r²SCAN shifted to the HSE06 gap gives Sr3Ce2HfN6 (C2/m) a long-wavelength refractive index of 2.78, an electronic contribution to the dielectric constant of 7.73, an optical constant n at 589 nm of 3.42, a long-wavelength birefringence of 0.236, a 589 nm birefringence of 0.336 and a photon energy at which the direct absorption coefficient reaches 1 μm⁻¹ of 1.91 eV.
r²SCAN shifted to the HSE06 gap gives Li4TcO4 (P-1) a long-wavelength refractive index of 2.06, an electronic contribution to the dielectric constant of 4.24, an optical constant n at 589 nm of 2.15, a long-wavelength birefringence of 0.356, a 589 nm birefringence of 0.455 and a ν_d of 15.
r²SCAN+U+rVV10 shifted to the HSE06 gap predicts that K6Fe3Br14 (P1) has a long-wavelength refractive index of 1.82, an electronic contribution to the dielectric constant of 3.30, an optical constant n at 589 nm of 1.92, a long-wavelength birefringence of 0.013, a 589 nm birefringence of 0.023 and a photon energy at which the direct absorption coefficient reaches 1 μm⁻¹ of 2.47 eV.
r²SCAN+rVV10 shifted to the HSE06 gap gives Eu2H2IBr (P4mm) a long-wavelength refractive index of 2.13, an electronic contribution to the dielectric constant of 4.55, an optical constant n at 589 nm of 2.27, a long-wavelength birefringence of 0.024, a 589 nm birefringence of 0.039 and a photon energy at which the direct absorption coefficient reaches 1 μm⁻¹ of 2.58 eV.